Simulation summary

The (100) surface of RuCuAl4 in I422 (9.0 Å film) was studied in DFT-LDA, where its density of states within about 0.2 eV of the Fermi level equals 0.576 states/eV per atom.
A neutral W-on-Mo antisite (WMo) in MoSeTe₃W in P3m1 (supercell of 24 atoms) was studied in rev-vdW-DF2, where its mean outward shift of the defect site's first shell of neighbours equals 0.000 Å and its largest shift of a host atom equals 0.008 Å.
A sheet of Hf3S4Se2 in Cm (2 layers) was studied in HSE06@PBE, where its computed smallest direct gap equals 1.808 eV.
The (10-10) surface of PtTe2 in P-3m1 (7.0 Å film) was studied in AM05, where its surface energy equals 0.52 J/m².
Mn₃Sn₂Ta₂V in Amm2 was studied in PET-OMat-S (machine-learned potential), where its bulk modulus equals 107 GPa.
AuBiCu in P4/nmm was studied in GGA-PBEsol, where its computed band gap equals 0.00 eV.
Within PBE+D3(BJ), SSe₃Zr₂ in Cm is found to have a mean spacing of the layers of 5.962 Å.
Within GGA-PBE, Al₄CoNi₃ in P4/mmm (with +1.5% equibiaxial strain applied parallel to (001)) is found to have a density of states within about 0.4 eV of the Fermi level of 0.558 states/eV per atom.
FeO₁₂Pb₄RuTa₂ in I4/mmm was studied in GGA-PBEsol, where its density equals 10.04 g/cm³, its mean distance to the nearest neighbour equals 2.114 Å, its lattice constant a equals 5.631 Å, its lattice constant c equals 16.06 Å, its mean distance from Fe to its 6 nearest neighbours equals 2.017 Å and its mean distance from Ru to its 6 nearest neighbours equals 2.002 Å.
Within r2SCAN meta-GGA, the (001) face of ullmannite (NiSSb) (8.8 Å thick film) is found to have a work function of 4.70 eV.
Within GGA-PBE, GeHfO₈SiZr in I4̄ is found to have a lattice constant a of 4.837 Å and a lattice constant c of 10.63 Å.
a (110)-oriented CoGe₆NiRu surface in Imm2 (13.1 Å thick film) was studied in r2SCAN+rVV10, where its work function equals 4.84 eV.